Y<sub>2</sub>CoGe<sub>4</sub> in Amm2 by r²SCAN → energy cost of the most favourable interchange of two atoms of different species 0.99 eV
KInTe<sub>2</sub> in I4/mcm, elements: metals by r2SCAN+rVV10 → energy cost of the most favourable interchange of two atoms of different species 2.88 eV
ScCo2Ge in Fm-3m, elements: metals by r²SCAN → energy cost of the most favourable interchange of two atoms of different species 2.50 eV
Pa<sub>3</sub>Co<sub>3</sub>Sb<sub>4</sub> in I-43d, elements: metals by r²SCAN → energy cost of the most favourable interchange of two atoms of different species 4.99 eV
CaIr<sub>2</sub>Si<sub>2</sub> in P4/nmm by r²SCAN → energy cost of the most favourable interchange of two atoms of different species 2.16 eV
BaPt<sub>4</sub>P<sub>6</sub> in C2/c, elements: metals by r²SCAN (remark: another defect is cheaper) → energy cost of the most favourable interchange of two atoms of different species 6.00 eV
ZrMoN<sub>2</sub> in Pnma by r²SCAN → energy cost of the most favourable interchange of two atoms of different species 2.32 eV
GdHfTaO6 in Pna21, elements: metals by r²SCAN → energy cost of the most favourable interchange of two atoms of different species 0.23 eV
Nd<sub>3</sub>Cu<sub>3</sub>Sb<sub>4</sub> in I-43d, elements: metals by r2SCAN+rVV10 (remark: another defect is cheaper) → energy cost of the most favourable interchange of two atoms of different species 5.57 eV
ScCoSi in P4/nmm, elements: metals by r²SCAN → energy cost of the most favourable interchange of two atoms of different species 2.78 eV
BaIr<sub>2</sub>P<sub>2</sub> in P3<sub>2</sub>21, elements: metals by r²SCAN (remark: another defect is cheaper) → energy cost of the most favourable interchange of two atoms of different species 7.65 eV
W<sub>2</sub>TeSe<sub>3</sub> in Pm by r2SCAN+rVV10 (remark: another defect is cheaper) → energy cost of the most favourable interchange of two atoms of different species 6.32 eV
RbThAgPo<sub>3</sub> in Cmcm, elements: metals by r2SCAN+rVV10 → energy cost of the most favourable interchange of two atoms of different species 2.19 eV
CaCu5-type LaNi5 in P6/mmm, elements: metals by r²SCAN (remark: another defect is cheaper) → energy cost of the most favourable interchange of two atoms of different species 4.93 eV
Cu<sub>2</sub>SiSe<sub>3</sub> in Imm2, elements: metals by r²SCAN → energy cost of the most favourable interchange of two atoms of different species 1.46 eV
ZnWN2 in P63mc by r²SCAN → energy cost of the most favourable interchange of two atoms of different species 6.21 eV